First-principles data

bare Ge(100), with buckled dimers (p(2×2)), surface Ge atom (bonded to 3 Ge, and to Si of the adsorbate; 0.5 Å below the adsorbate-free surface's top heavy atom) beside reacted Si2Cl6 (split into Cl5Si2 (on Ge) and Cl (on Ge)), coverage 0.78 per nm² by HSE06 ΔSCF on r²SCAN+rVV10 geometries (remark: its lab check passed, but had no case like this; a 3p hole stands in for the 3d one; other products may be lower) => core-level Ge 3d5/2 binding energy (from the vacuum level of the adsorbate-free surface, calibrated to one measured line) 34.02 eV, core-level Ge 3d5/2 binding-energy shift (relative to the substrate's own line) 0.20 eV